monoclinic HfO₂, Lu-for-Hf substitution complexed with the O vacancy (Lu_Hf–V_O), O site, CN = 3 (Hf), d_avg = 2.08 Å, M = 0 μB (q = +1), 1 μB (q = 0), metastable at q = 0; HISS + one-dimensional multiphonon theory with HSE06 coupling (remark: from an extrapolated curve; near or past the s-wave limit, so it only shows fast capture; such values missed their lab check badly, and real capture can be far faster); electron-capture cross section of the +1 charge state at 300 K, direct multiphonon process 1e-14 cm²
initially bare α-Al2O3(0001), after replacing 7.3 O per nm² by S, 1.37 nm^2 surface supercell; r2SCAN+rVV10 (remark: a rebuilt layer, which a real surface needn't reach); E_VBM − E_vac for the upper half of the slab -6.53 eV; lowest empty level of the top half of the slab, measured from vacuum -3.05 eV
splitting of surface-bound Ru(CH₃CH(CH₂)CH₃)Cl(CO)₃ into RuCl(CO)₃ and CH₃CH(CH₂)CH₃ adsorbates on the aluminum/ruthenium-terminated (110) face of RuAl; harmonic transition-state theory on RPBE//rev-vdW-DF2 (remark: a ligand is bound by another atom than usual; only an estimate, as no saddle converged); 200 °C forward rate constant, log10(k/s⁻¹) -7.2; 300 °C forward rate constant, log10(k/s⁻¹) -3.7; 400 °C forward rate constant, log10(k/s⁻¹) -1.2
beta-Ga₂O₃ (C2/m), C-for-O substitution complexed with a Li-for-Ga substitution (C_O–Li_Ga), charge +2, at a 6-fold site of Ga, 3-fold site of O and a 4-fold site of O, C1 symmetry, local vibrational mode: the highest of 3, mainly a stretch of O-C; RPBE at r2SCAN's lattice (remark: its lab check passed, but had no case like this; the structure may be metastable in r2SCAN); ν_harm 1313 cm⁻¹